According to r2SCAN, a neutral Hf monovacancy (site 1 of 3) in Hf3Zr3CN5 in P3m1, trigonal (36-atom cell, μi = μi(pure element)) (remark: doubtful) has a defect formation energy of 2.92 eV.
According to HSE06, a neutral In monovacancy (next to 2 Sb and 4 Se) in In4SbSe3 in I4/mmm, tetragonal (32-atom cell, μi = μi(pure element)) (remark: doubtful: it includes the strain energy of another functional's geometry) has a defect formation energy of 0.45 eV.
According to vdW-DF2, a neutral Na monovacancy (site 2 of 2) in Na2BiInSe4 in P2/m, monoclinic (32-atom cell, μi = μi(pure element)) (remark: doubtful: it includes the strain energy of another functional's geometry) has a defect formation energy of 2.64 eV.
According to r2SCAN, a neutral Al vacancy (site 1 of 2) in YNi2Al3 in P6/mmm (36-atom cell, from the pure elements) has a defect formation energy of 3.05 eV.
According to PBEsol, a neutral Ga monovacancy (site 2 of 3) in ordered In0.375Ga0.625P in Amm2, orthorhombic (32-atom cell, μi = μi(pure element)) has a defect formation energy of 4.09 eV.
At the r2SCAN level, a neutral Al monovacancy in Zn3Al in I4/mmm, tetragonal (32-site supercell, μ_Zn at the Zn-rich limit) shows a defect formation energy of 0.55 eV.
At the SevenNet-0 (machine-learned potential) level, a neutral Al monovacancy (next to 6 Al and 6 Nb) in Nb2MoAlC2 in P3m1, trigonal (48-atom cell, μi = μi(pure element)) shows a defect formation energy of 2.42 eV.
According to TM, a neutral Cu monovacancy (next to 8 Al and 2 Ir) in RuIrCu2Al8 in P422, tetragonal (48-atom cell, μi = μi(pure element)) (remark: doubtful: it includes the strain energy of another functional's geometry) has a defect formation energy of 1.31 eV.
At the r2SCAN level, a neutral K monovacancy in KVCl6 in F-43m, cubic (32-atom cell, μi = μi(pure element)) shows a defect formation energy of 5.48 eV.
At the vdW-DF2 level, a neutral Al-on-Cu antisite in IrCuAl2 in Cmme, orthorhombic (32-atom cell, μi = μi(pure element)) shows a defect formation energy of 1.16 eV.
According to PET-MAD-S 1.6 (machine-learned potential), a neutral Nb-on-Au antisite in Nb2VAu2 in I4/mmm, tetragonal (25-atom cell, μi = μi(pure element)) has a defect formation energy of 0.96 eV.
At the PBEsol level, a neutral Mo-on-Li antisite (site 1 of 2) in LiMoS2 in P-1, triclinic (32-atom cell, μi = μi(pure element)) shows a defect formation energy of 3.05 eV.